Computed values

| Compound | Symmetry | Functional | Result |
|---|---|---|---|
| hexagonal WHfTe₄ | P-6m2, #187 | DFT-LDA | computed E_gap 0.0 eV |
| orthorhombic Nb₂WGe₆ | C222, #21 | DFT-LDA | formation energy -0.3 eV/atom |